Simulation summary

Task: estimate the rSCAN result for Ca2ScNbO6 [P4/mmm] (remark: doubtful).
Answer: average electron effective mass 0.44 m_0

Task: estimate the MACE-MPA-0+D3(BJ) (machine-learned potential) result for ordered Ge0.5Si0.5C [P-6m2] (+1.5% biaxial strain in the (0001) plane).
Answer: mean atomic volume 15.7 A^3/atom

Task: estimate the GGA-PBE result for HfTiGe2O8 [Pm] (remark: doubtful).
Answer: average electron effective mass 4.92 m_0

Q: What does GFN1-xTB (tight binding) give for a two-dimensional (2D) nanosheet of WS2 (+0.8% uniaxial strain in its plane, at right angles to a shortest lattice vector)?
A: The E_strain is 0.653 meV per atom and the σ2D (uniaxial, tensile positive) is 0.880 N/m.

Task: estimate the GGA-PBEsol result for orthorhombic PVO4 [Cmcm] (-2.25% biaxial strain in the (001) plane, other dimensions held).
Answer: net spin moment 0.33 μB per atom

Q: What does PET-OMat-S (machine-learned potential) give for SnReS4 [P3m1] (remark: doubtful: it includes the strain energy of another functional's geometry)?
A: The formation enthalpy is -0.20 eV per atom.

Q: What does LAK give for Ta4C [Pm-3m]?
A: The DOS within ~0.2 eV of EF is 0.750 states/eV per atom.

Task: estimate the r²SCAN result for HgSc2S4 [P-42m].
Answer: average electron effective mass 0.29 m_0